DFT results

- Ni₂Si in Pnma, point defect Brᵢ, host Si forced off its site and replaced there by Br, exposed to 1 bar Br₂ gas, compound formation suppressed: r2SCAN+rVV10 on rescaled r2SCAN geometries (remark: not checked against measurements; the whole cell distorts with the interstitial, so it may depend much on the cell's size; the small cell strains the interstitial, raising its energy) log10 of the bromine solubility (atoms per host atom) at 100 °C -106.4, log10 of the bromine solubility (atoms per host atom) at 400 °C -61.0, log10 of the bromine solubility (atoms per host atom) at 800 °C -39.9